Within r2SCAN+SOC, ZnAl2Te3Se (space group P1) is found to have a undoped conductivity over relaxation time (900 K) of 4.2e-05 ×10¹⁸ per Ω m s.
Li3RhH4 (space group Cmcm) was studied in HSE06+SOC, where its undoped conductivity over relaxation time (a, 600 K) equals 0.0046 ×10¹⁸ per Ω m s, its undoped conductivity over relaxation time (a, 900 K) equals 0.20 ×10¹⁸ per Ω m s, its undoped conductivity over relaxation time (b, 600 K) equals 0.00039 ×10¹⁸ per Ω m s, its undoped conductivity over relaxation time (b, 900 K) equals 0.015 ×10¹⁸ per Ω m s, its undoped conductivity over relaxation time (c, 600 K) equals 0.00023 ×10¹⁸ per Ω m s and its undoped conductivity over relaxation time (c, 900 K) equals 0.0087 ×10¹⁸ per Ω m s.
ordered ZnGe0.5Si0.5As2 (space group #82) was studied in r2SCAN+SOC (remark: The undoped crystal's own electrons and holes change the coefficient by 10 μV/K or more up to 10¹⁸ per cm³ at 900 K, and the second set's often at heavier doping and lower temperature too. Those values hang on the gap, and on giving electrons and holes the same relaxation time. r2SCAN usually makes a gap too narrow. HSE06 gives these bands a gap of 1.34 eV), where its undoped conductivity over relaxation time (a, 600 K) equals 0.00053 ×10¹⁸ per Ω m s, its undoped conductivity over relaxation time (a, 900 K) equals 0.022 ×10¹⁸ per Ω m s, its undoped conductivity over relaxation time (c, 600 K) equals 0.00056 ×10¹⁸ per Ω m s and its undoped conductivity over relaxation time (c, 900 K) equals 0.023 ×10¹⁸ per Ω m s.
Within r2SCAN+SOC, As2S5 (space group C2/c) is found to have a undoped conductivity over relaxation time (900 K) of 0.0011 ×10¹⁸ per Ω m s.